Calculated properties

At the r2SCAN ΔSCF on r2SCAN+rVV10 geometries level, a C atom (in CH3; bonded to 3 H, and to Al of the surface) of reacted SiMe4 (split into C3H9Si (on Al and N) and CH3 (on Al)) on bare (10-10) face of AlN (adsorbed at a surface density of 1.08 × 10¹⁴ per cm²) (remark: its lab check passed, but had no case like this; other products may be lower) shows a C 1s core-level binding energy (CLBE, from the surface's pre-adsorption vacuum level, aligned to one measured peak) of 287.82 eV. At the LAK on r2SCAN geometries level, Sb-doped SnO2 (P42/mnm, 3.12% of Sn sites substituted, 8.6×10²⁰ cm⁻³) (neutral dopants arranged periodically, fixed undoped r2SCAN cell, without spin-orbit interaction) (remark: the same calculation in HSE06 missed its lab check) shows a computed dopant-induced band-gap change ΔEg between host-derived band edges of -0.111 eV. At the r2SCAN+rVV10 level, the reaction N-H* + Hf(MeCp)2Me(OMe) → N-Hf(MeCp)2Me* + MeOH (Hf(MeCp)2Me(OMe) = methoxo(methyl)bis(methylcyclopentadienyl)hafnium) at a full inhibitor layer of acetic acid (bound by AcOH + NH2* → C2H3O2* + NH3; 4.3 per nm²) on amorphous Si3N4 with 4.3 NH2 and 4.3 NH per nm² (1.16 nm² cell) (remark: not checked against measurements; a spectator ligand has slipped on or left its metal; its edge-sharing tetrahedra may be unusually reactive; one patch of a glass that a learned potential made; the slab has a lower form) shows a ΔETS (vs. separated reactants) of 1.51 eV, a surface reaction barrier starting from the adsorbed state of 2.37 eV, a shift of the transition-state energy by the inhibitor, inhibited less uninhibited surface, each at its best site of 1.59 eV, a ΔEr for forming the adsorbed products from the non-interacting reactants of 1.12 eV and an overall energy change of reaction from isolated reactants to isolated products of 1.98 eV. According to r2SCAN-D4//ωB97X-D3(BJ), the bimolecular gas-phase exchange ZrCl4 + Zn(C2H5)2 → Zr(C2H5)Cl3 + Zn(C2H5)Cl (remark: not checked against measurements) has a ΔH_rxn at 298 K of 21.5 kJ mol⁻¹. At the PBEsol on r2SCAN+rVV10 geometries level, a superlattice of alternating rutile TiO2 and SnO2 layers in the (100) orientation (1 and 1 cation planes in turn, stress-free, space group Cmm2, the ideal rutile cell's axes) (remark: not checked against measurements) shows a mean Born effective charge Z*aa of O of -2.50 e, a mean O BEC along b of -2.50 e and a mean oxygen Born dynamical charge along c of -2.86 e. According to ωB97M-V//ωB97X-D3(BJ), removal of one neutral PH3 fragment from the free BH(PH3)⁻ ion to leave BH⁻ (remark: not checked against measurements) has a reaction energy for dissociation at 0 K of 0.99 eV. According to r2SCAN+rVV10, butanal adsorbed on amorphous SiO2 with 4.1 F per nm² (coverage 0.69 per nm², intact) (remark: one small patch, and a learned potential made the glass; the surface is metastable, as it has a lower form; at best metastable, as a reacted form is lower in r2SCAN+rVV10) has an E_def,surf of 0.08 eV, an energy cost of distorting the adsorbate from its free geometry to its adsorbed geometry of 0.01 eV, an adsorbate-surface interaction energy relative to the deformed fragments of -0.77 eV and an Ec^nl contribution to E_ads of -0.43 eV. According to rev-vdW-DF2, the reaction NH2* + O* → NH* + OH* on Ni/Si-terminated NiSi(010) (axes b < a < c) (remark: this method missed its lab check) has a transition-state energy relative to the separately adsorbed reactants of 1.03 eV.